formula & space group & case & method & remark & result \\
\hline
InP (111)A (clean, 2x2 reconstruction) & - & reaction AsH2C(CH3)3(g) → AsHC(CH3)3* + H* (dissociative adsorption; AsHC(CH3)3 goes to the In atom and H to the P atom) at two bonded surface atoms (bare In and bare P), 1.80 nm² simulation cell & rev-vdW-DF2//r2SCAN+rVV10 & not checked against measurements & adsorption energy before reaction (negative if bound) -0.59 eV; energy of reaction, from isolated reactants to product -0.79 eV \\
clean Pt(111) surface & - & C atom (in C12H9Co2O6; bonded to O and Co, and to Pt of the surface; one of 4 alike) of reacted dicobalt hexacarbonyl tert-butylacetylene (split into C12H9Co2O6 (on Pt) and H (on Pt)), coverage = 0.94/nm2 & r2SCAN ΔSCF on r2SCAN+rVV10 geometries & not checked against measurements; other products may be lower & core-level C 1s binding-energy shift (relative to C bonded to O and Co in gaseous CCTBA, a mean over 6 such atoms, after adding the adsorbate-free surface's work function) -1.78 eV; initial-state part of the C 1s shift (relative to C bonded to O and Co in gaseous CCTBA, a mean over 6 such atoms, after adding the adsorbate-free surface's work function) 0.81 eV; final-state (screening) part of the C 1s shift (relative to C bonded to O and Co in gaseous CCTBA, a mean over 6 such atoms, after adding the adsorbate-free surface's work function) -2.59 eV \\
amorphous Ga-Zn oxide (Ga:Zn = 1:2) & - & Zn atom (bonded to 4 O; 3.75 Å from the defect) at an O vacancy (charge 0; the missing O was bonded to 2 Ga and 1 Zn; nearest metals Zn at 1.5 Å, Ga at 1.9 Å, Ga at 2.4 Å, Zn at 3.2 Å and Zn at 3.4 Å) & HSE06 on r2SCAN geometries & such values missed their lab check; a learned potential made the glass & ⁶⁷Zn quadrupole coupling constant (C_Q) 32.2 MHz \\
reaction of SiClI(CH$_3$)$_2$ with HI to form SiClI$_2$CH$_3$ and CH$_4$ in the gas phase & - & - & transition-state theory with Eckart tunneling on r2SCAN-D4//ωB97X-D3(BJ) & the same calculation in ωB97M-V missed its lab check on rates & log₁₀ of the second-order rate constant (cm³ molecule⁻¹ s⁻¹) in the infinite-pressure limit at 100 °C -38.0; log₁₀ of the second-order rate constant (cm³ molecule⁻¹ s⁻¹) in the infinite-pressure limit at 200 °C -32.9; log₁₀ of the second-order rate constant (cm³ molecule⁻¹ s⁻¹) in the infinite-pressure limit at 300 °C -29.6; log₁₀ of the second-order rate constant (cm³ molecule⁻¹ s⁻¹) in the infinite-pressure limit at 400 °C -27.2 \\
the aqueous cleavage of the Si-Si bond of SiF3-SiF3 (a cluster model of silicon) by HF & - & 3 further explicit waters, etchant at 1 mol/L, associative path & ωB97M-V/C-PCM//B3LYP-D4 & this method missed its lab check; in ωB97M-V/SMD it lies below a neighboring minimum, so is no barrier from that side & TS3 free energy relative to the reactants at infinite separation (Si-O bond-forming step with H transfer, T = 25 °C) 14.3 kJ/mol \\
reaction Al(N(CH3)2)2(iPr-amd)* → Al(N(CH3)2)(iPr-amd)* + N(CH3)2* on Al-terminated NiAl(100) & - & iPr-amd: N,N'-diisopropylacetamidinate & r2SCAN+rVV10//rev-vdW-DF2 & the same calculation in rev-vdW-DF2 missed its lab check & energy barrier for the surface reaction from the adsorbed initial state 0.64 eV; E$_{TS}$ relative to the gas-phase reactant -2.64 eV \\
amorphous multicomponent oxide with In, Ga and Zn cations in a mole ratio of 3:1:1 & - & O atom (bonded to 3 In and 1 Ga; 3.80 Å from the defect) at interstitial H (charge +1; as a hydroxyl; nearest metals In at 2.4 Å, Zn at 2.6 Å, In at 2.6 Å, In at 2.9 Å and Ga at 3.0 Å) & LAK on r2SCAN geometries & such values missed their lab check; a learned potential made the glass & ¹⁷O quadrupole coupling constant (C_Q) -2.50 MHz \\
additional aluminum atom in the amorphous GeSe matrix & - & net charge +2, Fermi energy at midgap, cell average over ground-state sites & r²SCAN & not checked against measurements; a learned potential made the glass; charge or spin leaves the guest in some cells & E$_{sol}$ vs. bulk Al -0.50 eV; insertion energy relative to an isolated Al atom -4.09 eV \\
interstitial H near the interface of GeO2 on Ge(001) & - & 0.3 Å into the amorphous GeO2 from interface 1, bonded to 1 O at charge +1, bonded to 1 Ge at charge -1, Fermi level at the VBM of Ge, against H2 molecules & HSE & one site in one model; includes a wider rearrangement of the stack; the H stays a proton, with its electrons on the stack's own atoms; not converged with the cell's size; not checked against measurements & formation energy, charge state 0 1.31 eV \\
4H-SiC & - & defect pair of a germanium atom occupying a silicon lattice site and a boron atom occupying a carbon lattice site, 4H polytype, charge -1, on the C site with 4 Si at 1.89 Å and the Si site with 4 C at 1.89 to 1.90 Å, atom: Ge with 1 B at 1.95 Å and 3 C at 1.97 to 1.98 Å, part of the defect & HSE06 ΔSCF on r2SCAN geometries & such values missed their lab check & Ge 2p core-level shift with respect to Ge_Si in the 0 charge state -1.09 eV \\
zincite (ZnO) & - & rhenium atom occupying a zinc lattice site, charge +3, spin 1, about C3v symmetry, nucleus: Re with 5 O at 1.86 to 2.10 Å, part of the defect and with the most spin & HSE & - & net unpaired spin inside the atomic Voronoi polyhedron 1.476 electrons; s-projected spin magnetization within the atom's PAW sphere 0.016 electrons; net p-electron spin within the atom's projector augmented-wave sphere 0.007 electrons; d-orbital spin population in the atom's PAW sphere 1.512 electrons \\
Mo$_2$C & Pbcn, no. 60 & manganese diffusion by exchange with a vacancy, on the Mo site, paired with a V_Mo, axes a < c < b & PBEsol on r2SCAN geometries & - & magnetic moment of the manganese atom in the minimum-energy configuration 2.06 μ_B \\